DFT results

Measurements on NbBO4 (zircon type, I41/amd) find a density of 5.27 g/cm³ (X-ray density). DFT (PBE) predicts that tetragonal NbBO4 (I41/a) has a mass density of 5.56 g/cc, an energy relative to the most stable decomposition products of 203 meV per atom and a cohesion energy of 6.63 eV atom⁻¹.
DFT (PBE) gives GdCrAlB6 (Imm2) a highest magnetic moment on any atom of 6.89 Bohr magnetons, a net magnetization of 0.00 T, a Fermi-level spin polarization magnitude of 0.0 % and a lowest energy among non-FM spin configurations, referenced to FM of -10 meV per magnetic atom.
r2SCAN meta-GGA predicts that cubic LuPb (Pm-3m) has a mean atomic volume of 27.1 Å³ per atom.
In experiments on PbI2 (P-3m1), the band gap is 2.5 eV. DFT (PBE) predicts that PbI2 (P42/nmc) has a calculated minimum direct band gap of 1.94 eV.